HSE06 gives polar orthorhombic (Pca21) ZrO2 with Nd on 12.5% of the cation sites and compensating vacancies on 3.12% of the O sites (0 GPa, Zr28Nd4O62 quasirandom supercell, single configuration, single domain, 1-axis on the long axis, 3-axis on the polarization vector as defined from cubic fluorite) (remark: not checked against measurements; the polar phase is strongly distorted) a stress-form piezoelectric constant (e33) of -0.04 C/m², a stress-form piezoelectric constant (e31) of -0.36 C/m², a stress-form piezoelectric constant (e32) of -0.61 C/m², a stress-form piezoelectric constant (e15) of 0.14 C/m² and a stress-form piezoelectric constant (e24) of 0.76 C/m².
r2SCAN ΔSCF gives an O atom (of a hydroxyl; neighbours Zn at 2.05 Å (which has 4 O), In at 2.10 Å (6 O), In at 2.54 Å (6 O); H at 0.971 Å; 0.97 Å from the defect) at interstitial H (charge +1; as a hydroxyl; nearest metals Zn at 2.2 Å, Zn at 2.5 Å, In at 2.6 Å, In at 2.7 Å and Ga at 2.9 Å) in amorphous phase of In-Ga-Zn-O with 5:1:6 cation stoichiometry (remark: a learned potential made the glass; without the cell's charged background, about 0.2 eV higher per unit of positive charge) an O 1s BE shift vs. mean O BE of the defect-free film of 1.83 eV.
ωB97X-D3(BJ) predicts that gaseous SnCp2⁻ (doublet, rearranged, anion of: bis(cyclopentadienyl)tin) has a zero-point vibrational energy (ZPVE) of 4.471 eV.
PBEsol (partly with r2SCAN force constants) + T-matrix and Boltzmann transport predicts that the Fe interstitial (Fe_{i}) in beta-SiC ([defect] = 1×10²⁰ cm⁻³, q = +2, ignoring scattering from mobile carriers) (remark: the same calculation in r2SCAN missed its lab check on dopants that give free carriers; the defect's scattering is probably a little low; may not be converged in the phonon mesh) has a kL (T = 300 K, boundary scattering length 20 nm) of 28.5 W/m-K, a kL (T = 300 K, boundary scattering length 100 nm) of 63.7 W/m-K and a kL (T = 300 K, boundary scattering length 1000 nm) of 120 W/m-K.
r2SCAN+rVV10 gives an F atom (bonded to Ti of the surface) of adsorbed atomic F on pristine C54 TiSi2(001) (adsorbate coverage of 0.64 per nm²) (remark: the thin slab distorts; the surface is metastable, as it has a lower form) a F–Ti bond length to the surface of 1.80 angstrom and a height h above the top non-H atom of the adsorbate-free slab of 1.9 angstrom.
r2SCAN + Landauer transport predicts that the Mo-terminated A15 Mo3Al(001) / 2.7 O atoms per nm² / AlMo2-terminated A15 Mo3Al(001) junction (from bottom to top, no twist between close-packed directions) (remark: this method missed its lab check on sharp joins of pure metals; an idealized interface; it has moments that may be an artifact) has a Sharvin-corrected specific resistance of 1.30 fΩ m², a mean probability of electron backscattering at the interface of 42.3 % and an areal Landauer conductance of 0.3251 ×10¹⁵ S/m².
r2SCAN+rVV10 predicts that anatase TiO2:Mg,Ta (4 Mg and 8 Ta at Ti sites, 12-formula-unit cell) (lowest-energy arrangement identified, zero stress, space group P-1) (remark: not checked against measurements) has a shortest unit-cell edge of 3.880 angstrom, a length of the second-longest cell vector of 3.894 angstrom, a longest lattice parameter of 9.952 angstrom, a formula unit volume Vfu of 37.59 Å3 and a Δr_max from ideal atomic positions of 0.14 angstrom.
HSE06 on r2SCAN geometries predicts that an O atom (bonded to 2 Ga and 1 Zn; 3.69 Å from the defect) at an O vacancy holding one H (charge +1; as H on metal; the missing O was bonded to 3 In and 1 Zn; nearest metals In at 2.1 Å, In at 2.3 Å, In at 2.4 Å, Zn at 2.4 Å and Zn at 3.0 Å) in non-crystalline InGaZnO4 (remark: such values missed their lab check; a learned potential made the glass) has a nuclear quadrupole coupling constant C_Q of ¹⁷O of 3.99 MHz.
PBEsol predicts that the (32-52) twin boundary in WC-type MoP (remark: not checked against measurements) has a grain boundary energy per unit area of 1.694 J m⁻².
RPBE//r2SCAN+rVV10 gives the reaction O-MoF5* + H2O → O-MoF4(OH)* + HF (co-reactant's ligand exchange; following O-H* + MoF6 → O-MoF5* + HF; the grafted Mo is bonded to one O of the surface) on α-Al2O3(0001), hydroxylated, 15.3 bridging OH groups/nm² (lateral cell area of 1.37 nm²) (remark: r2SCAN+rVV10 missed its lab check on barriers; the saddle may be that of another motion) an Ea from the adsorbed state of 1.21 eV, a TS energy vs. separated reactants of 0.92 eV and a reverse barrier height with respect to the products in their adsorbed state of 0.97 eV.
r2SCAN gives a Ga atom (bonded to 5 O; 3.71 Å from the defect) at an O vacancy holding one H (charge -1; as H on metal; the missing O was bonded to 4 Ga; nearest metals Ga at 1.2 Å, Ga at 1.5 Å, Ga at 3.2 Å, Ga at 3.4 Å and Ga at 3.4 Å) in non-crystalline Ga2O3 (remark: not checked against measurements; a learned potential made the glass; metals trap two of the electrons, and in HSE06 such forms are almost never as stable as charge +1; without the cell's charged background, about 0.2 eV higher per unit of positive charge; with the core hole its sign may differ) an initial-state Ga 1s binding energy relative to the average for gallium in the defect-free film of -0.50 eV and a defect-induced initial-state shift in the Ga 1s binding energy of the same atom of -0.30 eV.
rev-vdW-DF2 gives Ni(CO)2(a) → Ni(CO)(a) + CO(a) at the Si-terminated NiSi2(111) surface (remark: this method puts whole depositions too far uphill) a ΔE_rxn (species adsorbed separately) of 0.45 eV.
transition-state theory on optB88-vdW//r2SCAN+rVV10 gives the reaction O-H* + Si2Cl6 → O-Si(SiCl3)Cl2* + HCl at a full inhibitor layer of (dimethylamino)trimethylsilane (bound by SiMe3(NMe2) + H* → SiC3H9* + C2H7N; 2.8 per nm²) on amorphous SiO2 with 4.1 OH/nm² (1.45 nm² periodic slab, gas held at 10 Pa) (remark: not checked against measurements; one patch of a glass that a learned potential made; the slab has a lower form; with estimated vibrations) a log10 of the site-normalised net rate (s⁻¹) at 250 °C, parallel reactions not considered of -19.5, a log10 of the site-normalised net rate (s⁻¹) at 400 °C, parallel reactions not considered of -15.5 and a log10 of the site-normalised net rate (s⁻¹) at 550 °C, parallel reactions not considered of -12.9.
r2SCAN-D4/SMD//B3LYP-D4 predicts that the Nb–N hydrolysis step in wet etching of surface-oxidized niobium nitride by aqueous acid (H3O⁺ on the NbO(OH)2-NHNbO(OH)2 cluster) (1 M etchant, +3 explicit H2O, hydrolytic cleavage) (remark: this method missed its lab check; no saddle was found, so a constrained structure stands in for it; includes the metal's uptake of water; the metal may hold too few waters; forms with a further bridge, which can be much lower, were left out) has a ΔG‡ (Nb–N cleavage, 25 °C, vs. separated reactants) of -29.0 kJ mol⁻¹.
ωB97X-D3(BJ) predicts that the gas-phase protolysis Cu(iPr-amd) + N2H4 → Cu(NH2NH) + HiPr-amd (HiPr-amd: N,N'-diisopropylacetamidine, iPr-amd: N,N'-diisopropylacetamidinate) has a newly formed Cu–N bond distance in product 1 of 1.84 angstrom, a Mayer bond order between the newly bonded Cu and N atoms in the first product of 1.08, a Hirshfeld atomic charge of copper in product 1 of 0.32 e, a H-N distance (new bond, second product) of 1.01 angstrom and a Mayer bond order between the newly bonded H and N atoms in the second product of 0.98.
LC-ωPBE-D3(BJ)/SMD//B3LYP-D4 predicts that Si-Si scission by H2O(l) (Si model cluster: SiH2(OH)-SiF3) (3 additional explicit water molecules, pure water, associative mechanism) (remark: this method missed its lab check; the change with temperature is unreliable) has a log10 of the pseudo-first-order Eyring rate constant per bond in s⁻¹ at 80 °C in pure water of 2.4 and a log10 of the pseudo-first-order Eyring rate constant per bond in s⁻¹ at 160 °C in pure water of 2.9.
r2SCAN+rVV10 gives monoclinic (P21/c) ZrO2 with Sc on 6.25% of the cation sites and Ta on 6.25% of the cation sites (stress-free, one quasi-random Zr28Sc2Ta2O64 cell) a mean Bader charge on Sc atoms of 2.13 e, a mean Bader charge on Zr atoms of 2.68 e, a mean Bader charge on Ta atoms of 3.04 e and a mean Bader charge on O atoms of -1.33 e.
rev-vdW-DF2 with spin-orbit coupling gives 4-layer MoS2 with AbA CaC AbA BcB stacking (atomic planes listed from the bottom, A/B/C for anions and a/b/c for cations) (remark: not checked against measurements) a Γ-point valence band edge referenced to the upper vacuum level of -5.618 eV, a VBM weight on layer 1 from the bottom of 6 %, a VBM weight on layer 2 from the bottom of 29 %, a VBM weight on layer 3 from the bottom of 46 %, a VBM weight on layer 4 from the bottom of 18 % and a CBM at 0.56 of Γ→K vs. vacuum (top surface) of -4.663 eV.
PBE0-D3(BJ)//ωB97X-D3(BJ) predicts that gaseous TiCpCl2⁻ (triplet, anion of: dichloro(cyclopentadienyl)titanium) (remark: the singlet is spin-contaminated, so the true gap is probably about twice this) has a singlet–triplet electronic energy gap (ES − ET) of 0.30 eV.
ωB97M-V//ωB97X-D3(BJ) gives gaseous GaH2(NH2) (name: amidodihydridogallium) (remark: the ion is at best metastable) a weight of Ga-centered 4p orbitals in the relaxed anion's excess-electron orbital of 63 %, a weight of Ga-centered 4s orbitals in the relaxed anion's excess-electron orbital of 13 %, a weight of N-centered 2p orbitals in the relaxed anion's excess-electron orbital of 10 %, a weight of H-centered 1s orbitals in the relaxed anion's excess-electron orbital of 6 %, a portion of the geometry-optimised anion's extra-electron orbital falling outside the shells occupied in the free atoms of 7 % and an RMS orbital radius of the additional electron in the relaxed negative ion of 2.3 angstrom.
ωB97M-V//ωB97X-D3(BJ) gives the gas-phase ion-pair formation e⁻ + ZrCl2(NEtMe) → ZrCl2⁻ + NEtMe⁺ (rearranged) + e⁻ (remark: not checked against measurements) a 0 K thermochemical threshold energy of 7.71 eV.
r2SCAN predicts that C in an interstitial site of the Σ3 (112)[1-10] symmetrical tilt boundary in CsCl-structured RhAl (most stable interstitial segregation site, A = 0.87 nm² per solute atom) (remark: not checked against measurements) has a solute segregation energy from a bulk interstitial position in RhAl (negative for binding) of -2.05 eV.
r2SCAN+rVV10 gives HCl on Si(100)-(2×1) with each dimer atom capped by a single Cl (molecular adsorption, coverage 0.85 nm⁻²) a sum of the net atomic Bader charges over the adsorbate of 0.00 e and a VL shift upon adsorption of 0.28 eV.
r2SCAN-D4//ωB97X-D3(BJ) predicts that the entrance-channel complex of the gas-phase Co(CH2CHCH2)(CO)3 + AlH3 → CoH(CO)3 + AlH2(CH2CHCH2) exchange reaction (singlet state) (remark: not checked against measurements) has a relative enthalpy at 298 K (vs. separated reactants) of -42.5 kJ mol⁻¹.